Computed values

Q: What does r²SCAN give for MgNiRhO4 (Imma)?
A: The spin wave stiffness is 561 meV Å² and the exchange stiffness is 3.0 pJ/m.

Q: What does r²SCAN give for orthorhombic TiCoSi (Pnma, #62)?
A: The spin wave stiffness is 332 meV Å² and the exchange stiffness is 2.9 pJ/m.

Q: What does r²SCAN give for Ti3Cu4Si4 (Immm)?
A: The spin wave stiffness is 610 meV Å² and the exchange stiffness is 2.2 pJ/m.

Task: estimate the r²SCAN result for trigonal La3NiAl2O9 (P-3m1, #164).
Answer: spin wave stiffness 428 meV Å² and exchange stiffness 1.0 pJ/m

Task: estimate the r²SCAN result for tetragonal Co2CrAl (P4/mmm, #123).
Answer: spin wave stiffness 279 meV Å² and exchange stiffness 7.8 pJ/m

Q: What does r²SCAN give for SrYOsO6 (P-31c)?
A: The spin wave stiffness is 520 meV Å² and the exchange stiffness is 1.5 pJ/m.

Q: What does r²SCAN give for tetragonal Zr6CoCu (I4/mmm, #139)?
A: The spin wave stiffness is 876 meV Å² and the exchange stiffness is 2.4 pJ/m.

Task: estimate the r²SCAN result for monoclinic VWAs4 (Cm, #8).
Answer: spin wave stiffness 500 meV Å² and exchange stiffness 1.5 pJ/m

Q: What does r²SCAN give for hexagonal VCoB (P-62m, #189)?
A: The spin wave stiffness is 474 meV Å² and the exchange stiffness is 11 pJ/m.

Task: estimate the r²SCAN result for rhombohedral ReCl6 (R-3, #148).
Answer: spin wave stiffness 1070 meV Å² and exchange stiffness 2.6 pJ/m

Task: estimate the r²SCAN result for trigonal Ba3LaRh2O9 (P-3m1, #164).
Answer: spin wave stiffness 396 meV Å² and exchange stiffness 2.2 pJ/m

Task: estimate the r²SCAN result for hexagonal Sc3CoRu2Sn3 (P-62m, #189).
Answer: spin wave stiffness 170 meV Å² and exchange stiffness 0.43 pJ/m

Task: estimate the r²SCAN result for trigonal Ba3Sc2TaO9 (P-3m1, #164).
Answer: spin wave stiffness 718 meV Å² and exchange stiffness 1.3 pJ/m

Q: What does r²SCAN give for orthorhombic Ti3Fe4Ge2Si2 (Immm, #71)?
A: The spin wave stiffness is 222 meV Å² and the exchange stiffness is 4.5 pJ/m.

Q: What does r²SCAN give for tetragonal Rh8Zn (I4/mmm, #139)?
A: The spin wave stiffness is 430 meV Å² and the exchange stiffness is 5.1 pJ/m.

Q: What does r²SCAN give for orthorhombic Sc3Zn (Imma, #74)?
A: The spin wave stiffness is 318 meV Å² and the exchange stiffness is 1.1 pJ/m.